Simulation summary

| formula | symmetry | system | theory | remark | result |
|---|---|---|---|---|---|
| Rb₂AgNbS₄ | Fddd | W replacing Nb, in the growth that favours it most | r²SCAN+rVV10 with HSE06 band edges | - | formation energy with Fermi level in mid gap 0.82 eV |
| tin(II) monofluorophosphate (SnPO₃F) | P2₁/c | (121) face, top layer 2 O, then O, from the bulk band edges | r²SCAN+rVV10 | - | electron affinity 2.96 eV |
| Ag3BiTe4 | C2/m | (001) surface, ending in half a plane of AgBi over Te | r²SCAN+rVV10 | - | surface energy 0.53 J/m2 |
| BaZr₂F₁₁(010) surface | Ibam | top layer a half-occupied layer of BaF, then 2 F | r²SCAN | - | work function 8.14 eV |
| ordered In₁.₅Ga₀.₅O₃ | Ia3̄ | Cl replacing O | HSE | further charges may be stable | transition level above valence band (+1/0) 2.72 eV; transition level below conduction band (+1/0) 0.02 eV |
| alpha-SnO | P4/nmm | (001) surface, ending in Sn over 2 O | r²SCAN+rVV10 | - | surface energy 0.26 J/m2 |
| La₁₂YSn₃(001) surface | P4/mmm | top layer 2 La, then LaY | r²SCAN | - | work function 2.93 eV |
| 4H-SiC | P63mc | O on C's site next to Ti on Si's site | HSE | another spin is within 0.1 eV | net spin moment (charge 0) 0 μB |
| bixbyite indium oxide | - | F–Zn complex (F_O–Zn_In) | HSE | - | transition level above valence band (+1/0) 0.50 eV; transition level below conduction band (+1/0) 2.10 eV |
| Y₇ScO₁₂(110) surface | C2/c | top layer YO₂, then Y₂O₂, from the bulk band edges | HSE | - | ionization potential 5.98 eV |
| Sr₂CaP₂ | Ibam | Sr on the Ca site, in the growth that favours it most | r²SCAN+rVV10 with HSE06 band edges | - | formation energy with Fermi level in mid gap 0.28 eV |
| ordered Hf₀.₅Zr₀.₅O₂ | Pc | Al–Sc complex (Al_Hf–Sc_Hf), an ordered alloy | r²SCAN | the host may rearrange around Al_Hf–Sc_Hf(+1); the host may rearrange around Al_Hf(+1) | binding energy (positive if they attract) (Al_Hf(+1) + Sc_Hf(0) → Al_Hf–Sc_Hf(+1)) 0.96 eV |